Simulation summary

| Crystal | Space group | Theory | Remark | Formation energy [eV/atom] | experiment |
|---|---|---|---|---|---|
| CrIr₅ | P6̄2m | HSE06 | doubtful: it includes the strain energy of another functional's geometry | 0.11 | - |
| AgGe₂P₃ | Cc | MS0 | doubtful: it includes the strain energy of another functional's geometry | 0.02 | - |
| Mo₂RuCu | P4mm | SOGGA | doubtful: it includes the strain energy of another functional's geometry | 0.24 | - |
| Au₃Sn₂Ge₂ | C2/m | PET-OMat-S (machine-learned potential) | - | -0.05 | - |
| MgLa2Y | I-4m2 | r²SCAN | - | 0.01 | - |
| Y2Cr2CSi2 | C2/m | r2SCAN+rVV10 | doubtful: it includes the strain energy of another functional's geometry | -0.58 | - |
| Au3Ag4Sn2 | C2/m | r2SCAN+SOC | doubtful: it includes the strain energy of another functional's geometry | -0.02 | - |
| Ge₅As | C2/m | PET-OMat-S (machine-learned potential) | - | 0.24 | - |
| ScCl₃ | R3̄ | LAK | doubtful: it includes the strain energy of another functional's geometry | -2.51 | formation enthalpy -925.1 kJ/mol (298 K) |
| Mo₂PtSe₆ | C2/m | r2SCAN+rVV10 | - | -0.54 | - |
| Y₉Al₃SO₂ | P3̄m1 | LDA | doubtful: it includes the strain energy of another functional's geometry | -1.34 | - |
| ordered AlP₀.₇₅As₀.₂₅ | P3m1 | PET-OMat-S+D3(BJ) (machine-learned potential) | - | -0.53 | - |